DFT results

1. H interstitial near the amorphous Al2O3/amorphous SiO2 interface, 0.3 Å deep in the amorphous SiO2 measured from interface #2, number of bonds: 1 to O for charge +1 e, 1 to Al for charge -1 e: HISS (remark: one site in one model; a metastable level in HSE06; a lower state of another sort isn't counted; the H stays a proton, with its electrons on the stack's own atoms; its depth differs with its charge; the same calculation in HSE06 missed its lab check) (+1/0) charge transition level above the a-Al2O3 VBM 6.00 eV, (0/-1) charge transition level above the a-Al2O3 VBM 3.15 eV
2. cyclo[C(CHCH2)CCCHCH] adsorbed on Ru(10-15): rev-vdW-DF2 nearest surface Ru distance from adsorbate C 2.02 angstrom, longest C-C bond length in the adsorbate 1.47 angstrom
3. low quartz (SiO2), V_O–Al_Si center, lowest-energy configuration for each charge state: HSE06 (remark: not checked against measurements) shift of the defect formation energy on -1.5% hydrostatic volume change, q = +1, Fermi level pinned at the valence band maximum 17 meV, shift of the defect formation energy on +1.5% hydrostatic volume change, q = +1, Fermi level pinned at the valence band maximum -19 meV, ΔE_form (-2% biaxial strain, (001) plane, q = +1, EF at VBM) 21 meV, ΔE_form (+2% biaxial strain, (001) plane, q = +1, EF at VBM) -58 meV, strain-induced shift in formation energy for the lowest-energy defect orientation, uniaxial stress along [100], -1% strain, q = +1, EF = E_VBM 1 meV, strain-induced shift in formation energy for the lowest-energy defect orientation, uniaxial stress along [100], +1% strain, q = +1, EF = E_VBM -7 meV
4. adsorbate-free Mo(110), B atom (in BCl2; bonded to 2 Cl, and to 3 Mo of the surface) of the adsorbed product of the step BCl3 → BCl2* + Cl*, coverage = 0.89/nm2: r²SCAN ΔSCF on r²SCAN+rVV10 geometries (remark: its lab check passed, but had no case like this; the product may have lower forms) B 1s BE (vs. EF, one-point calibration to experiment) 189.66 eV
5. monoclinic HfO2 (P21/c, monoclinic), Rh_Hf defect, net charge -3 e: r²SCAN Bader charge on a single O atom at 3.1 Å from the defect centre, the higher of 2 distinct values there -1.23 e, q_Bader(O) averaged over 2 atoms 3.2 Å from the defect center -1.30 e, q_Bader(Hf) averaged over 2 atoms 3.5 Å from the defect center 2.64 e, Bader partial charge q on one oxygen atom lying 3.6 Å from the defect center -1.36 e, q_Bader(Hf) averaged over 2 atoms 3.6 Å from the defect center 2.63 e, Bader partial charge q on one hafnium atom lying 4.1 Å from the defect center 2.62 e
6. amorphous In-Ga oxide (In:Ga = 1:5), O atom (bonded to 3 Ga; 2.71 Å from the defect) at interstitial H (charge -1; as H on metal; nearest metals Ga at 1.6 Å, Ga at 2.6 Å, Ga at 3.1 Å, Ga at 3.2 Å and Ga at 3.3 Å): r²SCAN (remark: such values missed their lab check; a learned potential made the glass; usually not the lowest form at this charge) NQCC C_Q for ¹⁷O 4.05 MHz, EFG asymmetry parameter η 0.52
7. β-Si3N4 (P63/m, hexagonal), P_Si–C_Si center, charge -3, C1 symmetry, local vibrational mode: the 2nd highest of 5 found about its light atoms, in a phonon gap: HSE06 at r²SCAN's lattice (remark: its lab check passed, but had no case like this; the defect has a further local mode, which wasn't calculated; further local modes may be missing) harmonic frequency 821 cm^-1
8. reduced-density amorphous InGaZnO4 (ρ = 5.24 g cm⁻³), O atom (bonded to 2 Ga and 1 Zn; 3.38 Å from the defect) at interstitial H (charge -1; as H on metal; nearest metals In at 1.7 Å, Ga at 3.1 Å, Ga at 3.5 Å, Zn at 3.7 Å and Ga at 3.7 Å): LAK on r²SCAN geometries (remark: such values missed their lab check; a learned potential made the glass; usually not the lowest form at this charge) NQCC C_Q for ¹⁷O 4.24 MHz